{"compound": "methylated amorphous SiO2 as a model for SiOCH, with 2.8 Si–CH3 nm⁻² and 1.4 OH nm⁻²", "system": "bis(ethylcyclopentadienyl)ruthenium adsorbed on a full inhibitor layer of (diethylamino)trimethylsilane (bound by SiMe3(NEt2) + H* → SiC3H9* + C4H11N; 0.7 per nm²), 1.45 nm² supercell", "method": "rev-vdW-DF2//r2SCAN+rVV10", "remark": "not checked against measurements; one patch of a glass that a learned potential made; the slab may have a lower form", "molecular adsorption energy (negative if bound) [eV]": -0.72}